monoclinic HfO2 (P21/c), W on Hf's site next to Zr on Hf's site, charge 0, spin 1, about C1 symmetry, nucleus: O with 1 Zr at 2.04 Å, 1 W at 2.05 Å and 1 Hf at 2.11 Å, 2.05 Å from the atom with the most spin
functional: HSE06 hybrid DFT
oxygen-17 hyperfine interaction tensor eigenvalue closest to zero: 2.92 MHz
¹⁷O A-tensor eigenvalue of intermediate magnitude: -3.35 MHz
¹⁷O principal hyperfine coupling constant (largest in magnitude): 7.58 MHz
core spin-polarisation contribution to A_iso(¹⁷O): 2.31 MHz

rutile GeO2 (P42/mnm), Y on Ge's site, charge 0, spin 1/2, about Cs symmetry, nucleus: O with 2 Ge at 1.93 to 1.96 Å and 1 Y at 2.30 Å, with the most spin
functional: HSE06 hybrid DFT
oxygen-17 hyperfine interaction tensor eigenvalue closest to zero: 67.5 MHz
¹⁷O A-tensor eigenvalue of intermediate magnitude: 70.6 MHz
¹⁷O principal hyperfine coupling constant (largest in magnitude): -293 MHz
core spin-polarisation contribution to A_iso(¹⁷O): 102 MHz

alpha-quartz SiO2 (P3221, No. 154), Sn-Sn pair (SnSi–SnSi), charge -1, spin 1/2, about C1 symmetry, nucleus: O with 1 Si at 1.60 Å and 1 Sn at 1.97 Å, 3.86 Å from the atom with the most spin
functional: HSE06 hybrid DFT
remark: a lower, rearranged state exists
oxygen-17 hyperfine interaction tensor eigenvalue closest to zero: -60.7 MHz
¹⁷O A-tensor eigenvalue of intermediate magnitude: -60.7 MHz
¹⁷O principal hyperfine coupling constant (largest in magnitude): -105 MHz
core spin-polarisation contribution to A_iso(¹⁷O): 11.1 MHz

cubic Y2O3 (Ia-3, No. 206), H-Hf pair (H_i–Hf_Y), charge -1, spin 1/2, on the Y site with 6 O at a mean 2.28 Å, about C1 symmetry, nucleus: O with 4 Y at 2.22 to 2.29 Å, 4.46 Å from the atom with the most spin
functional: HSE06 hybrid DFT
oxygen-17 hyperfine interaction tensor eigenvalue closest to zero: -10.8 MHz
¹⁷O A-tensor eigenvalue of intermediate magnitude: -11.1 MHz
¹⁷O principal hyperfine coupling constant (largest in magnitude): -21.3 MHz
core spin-polarisation contribution to A_iso(¹⁷O): 2.16 MHz

alpha-Al2O3, Si-Cl pair (SiAl–ClO), charge +1, spin 1/2, about C1 symmetry, nucleus: O with 3 Al at 1.81 to 1.92 Å, 2.46 Å from the atom with the most spin
functional: HSE06 hybrid DFT
remark: this charge is never the stable one
oxygen-17 hyperfine interaction tensor eigenvalue closest to zero: -38.0 MHz
¹⁷O A-tensor eigenvalue of intermediate magnitude: -38.4 MHz
¹⁷O principal hyperfine coupling constant (largest in magnitude): -62.7 MHz
core spin-polarisation contribution to A_iso(¹⁷O): 5.92 MHz

ZrHfO4 (Pc, No. 7), Sr-La pair (SrHf–LaZr), polar orthorhombic phase, Hf and Zr in alternate (001) planes, charge 0, spin 1/2, about C1 symmetry, nucleus: O with 1 Zr at 2.03 Å, 1 Hf at 2.07 Å, 1 O at 2.26 Å and 1 La at 2.59 Å, 2.26 Å from the atom with the most spin
functional: HSE06 hybrid DFT
remark: the defect's images may have set the spin's place
oxygen-17 hyperfine interaction tensor eigenvalue closest to zero: 19.6 MHz
¹⁷O A-tensor eigenvalue of intermediate magnitude: 20.7 MHz
¹⁷O principal hyperfine coupling constant (largest in magnitude): -187 MHz
core spin-polarisation contribution to A_iso(¹⁷O): 59.4 MHz

rutile TiO2, substitutional Ru impurity at the Ti site (RuTi), charge 0, spin 1, about D2h symmetry, nucleus: O with 3 Ti at 1.94 to 1.98 Å, 4.58 Å from the atom with the most spin, mean of 8 alike
functional: HSE06 hybrid DFT
oxygen-17 hyperfine interaction tensor eigenvalue closest to zero: 0.10 MHz
¹⁷O A-tensor eigenvalue of intermediate magnitude: 0.14 MHz
¹⁷O principal hyperfine coupling constant (largest in magnitude): -0.56 MHz
core spin-polarisation contribution to A_iso(¹⁷O): 0.12 MHz

MgO (Fm-3m), Os on Mg's site, charge +1, spin 1/2, about D4h symmetry, nucleus: O with 1 Os at 2.07 Å and 5 Mg at 2.13 to 2.16 Å, 2.07 Å from the atom with the most spin, mean of 4 alike
functional: HSE06 hybrid DFT
oxygen-17 hyperfine interaction tensor eigenvalue closest to zero: 4.82 MHz
¹⁷O A-tensor eigenvalue of intermediate magnitude: 6.96 MHz
¹⁷O principal hyperfine coupling constant (largest in magnitude): -20.3 MHz
core spin-polarisation contribution to A_iso(¹⁷O): 5.43 MHz

monoclinic ZrO2, substitutional Ni impurity at the Zr site (NiZr), charge -2, spin 1, about C1 symmetry, nucleus: O with 2 Zr at 1.97 to 2.09 Å and 1 Ni at 1.98 Å, 1.98 Å from the atom with the most spin
functional: HSE06 hybrid DFT
oxygen-17 hyperfine interaction tensor eigenvalue closest to zero: -18.5 MHz
¹⁷O A-tensor eigenvalue of intermediate magnitude: -18.8 MHz
¹⁷O principal hyperfine coupling constant (largest in magnitude): -32.8 MHz
core spin-polarisation contribution to A_iso(¹⁷O): 2.93 MHz

beta-Ga2O3 (C2/m), Fe on Ga's site next to Mg on Ga's site, charge 0, spin 2, on the Ga site with 6 O at a mean 2.00 Å and the Ga site with 6 O at a mean 2.00 Å, about C1 symmetry, nucleus: O with 3 Ga at 1.86 to 2.07 Å and 1 Fe at 2.10 Å, 2.1 Å from the atom with the most spin
functional: HSE06 hybrid DFT
oxygen-17 hyperfine interaction tensor eigenvalue closest to zero: -8.64 MHz
¹⁷O A-tensor eigenvalue of intermediate magnitude: -8.90 MHz
¹⁷O principal hyperfine coupling constant (largest in magnitude): -22.1 MHz
core spin-polarisation contribution to A_iso(¹⁷O): 3.32 MHz